Computed values

Formula; Symmetry; Case; Method; Remark; Result
single N atom inserted into amorphous Ru₃₇Ta₃₇N₂₆; -; in one cell, at the highest saddle of the easiest endless path, with nearby atoms Ru 1.90, Ru 1.90, Ru 2.13, Ta 2.15, Ta 2.46 Å away; r²SCAN; a learned potential made the glass; "Bader charge on N -1.22 e; estimated nitrogen partial volume v_N 9.7 Å3; largest displacement of any host atom (here Ru) 0.42 Å"
amorphous InGaZnO₄; -; "In atom (neighbours O at 2.05, 2.12, 2.23 and 2.29 Å; nearest metal Zn at 3.17 Å; 3.93 Å from the defect) at an O vacancy holding one H (charge 0; as H on metal; the missing O was bonded to 3 In; nearest metals In at 2.0 Å, In at 2.2 Å, In at 2.3 Å, Zn at 3.1 Å and In at 3.1 Å)"; LAK on r2SCAN geometries; "a learned potential made the glass; the structure isn't a minimum in HSE06; it may ionize in a larger cell; this form is never the stable one in HSE06"; "N_s↑ − N_s↓ in the atom's PAW sphere 0.024 electrons; p-projected spin density integrated over the atomic PAW sphere 0.021 electrons; on-site d spin population (PAW sphere) 0.007 electrons"
c-boron monoarsenide; -; Cr_B center, overall spin moment 2 μB when the defect charge is +1, 3 μB when it is 0; r²SCAN; "may be a broken-symmetry spin state; such values missed their lab check"; "Franck–Condon relaxation energy in charge state +1 after a vertical transition from charge state 0 0.19 eV; Huang–Rhys factor on the q = +1 potential energy surface, starting from the q = 0 structure 12; effective harmonic phonon energy of the q = +1 potential energy curve in the +1/0 configuration coordinate diagram 16 meV; Franck–Condon relaxation energy in charge state 0 after a vertical transition from charge state +1 0.17 eV; Huang–Rhys factor on the q = 0 potential energy surface, starting from the q = +1 structure 11; effective harmonic phonon energy of the q = 0 potential energy curve in the +1/0 configuration coordinate diagram 16 meV"
Y at the Σ5 (310)[001] symmetric tilt grain boundary in bcc Mo; -; substituting on the most open Mo site, one solute atom per 0.78 nm²; r²SCAN; this method missed its lab check; solute binding energy relative to a substitutional site in bulk Mo, negative if bound -1.09 eV
a-InGaZnO (In:Ga:Zn = 2:1:2); -; O atom (bonded to 1 In, 1 Ga and 2 Zn at 1.91 to 2.19 Å), non-defective cell, melt-quench realization 6; HSE06 on r2SCAN geometries; "such values missed their lab check; a learned potential made the glass"; ¹⁷O quadrupole coupling constant (C_Q) 2.06 MHz
low-cristobalite SiO₂(101) (single-silanol coverage: 4.9 nm⁻²); -; "band of the Si-O stretch of OH bonded to Si (mixed with the motion of the slab's own bonds; the lower in wavenumber of 2 such; 2 modes per cell) at the reacting site before the step O-HfCl3* + O → O-HfOCl2* + Cl (earlier: HfCl4 binds at O-H and loses Cl as HCl), supercell cross-section 1.6 nm²"; rev-vdW-DF2; -; mean length of the bonds involved in the stretch 1.645 Å
tetragonal (P42/nmc) HfO₂ co-doped with 12.5 at.% Sc and 6.25 at.% Mo (cation basis); -; unstressed, disorder represented by a single Hf₂₆Sc₄Mo₂O₆₄ quasirandom cell; r²SCAN; "not checked against measurements; the tetragonal cell is distorted, and is tetragonal only on average"; mean optical dielectric constant 4.87
amorphous Si₂N₂O surface bearing 1.7 NH₂ groups, 3.4 OH groups and 3.4 NH groups per square nanometer; -; etch step (*N)(*O)2Si(NH2) + HF(g) → (*O)2SiF(NH2) + *NH (HF breaking the Si-N back bond), at the silicon atom that originally has 1.63 and 1.64 Å Si-O bonds and 1.71 and 1.72 Å Si-N bonds, losing the 1.72 Å bond, 1.18 nm² per cell; HSE06-D3(BJ)//r2SCAN+rVV10; "r2SCAN+rVV10 missed its lab check on barriers; a lower path may exist; its edge-sharing tetrahedra may be unusually reactive; one patch of a glass that a learned potential made; one site of one small amorphous model; the surface is metastable, as it has a lower form"; "reaction barrier measured from the adsorbed initial state 1.49 eV; E(TS) − E(separated reactants) 0.57 eV; energy barrier for the reverse reaction 1.06 eV"
an O vacancy with 2 N in place of 2 O beside it near the interface of amorphous HfO2 on monolayer WS2; -; 1.1 Å into the amorphous HfO2 from interface 1; HSE06+D3(BJ); one site in one model; net spin magnetic moment in charge state 0 0.00 μ_B
anatase TiO2; I41/amd; Co on Ti's site, net spin 3 μB at charge +2 and 2 μB at charge +1, in a metastable form at charge +2; HISS; "the same atoms are lower as another defect; the host also self-traps holes; such values missed their lab check"; vertical optical transition energy for hole ionization at q = +2 2.34 eV
Ru(η5-C5H5)2 adsorbed on clean Pt(111); -; 0.94 intact molecules per nm²; r2SCAN+rVV10; "the program warned about an electronic state; partly dissociated, with a bond stretched by over 18%"; "net Bader charge of the adsorbate 0.51 e; ΔΦ_ads -1.86 eV"
elementary step (CH₃)₂NNH₂* → CH₃N(CH₂)NH₂* + H* on EtCp-covered Rh(111) (1.9 EtCp nm⁻²); -; cell cross-section 1.57 nm^2; harmonic transition-state theory on optB88-vdW//rev-vdW-DF2; "the same calculation in rev-vdW-DF2 missed its lab check on clean surfaces' barriers; any barrier to entering the layer is left out; may be too fast, as any rise to the separated fragments isn't counted"; log10 of the unblocked reaction probability per gas-surface encounter at 300 °C (no blocking by the layer) -0.6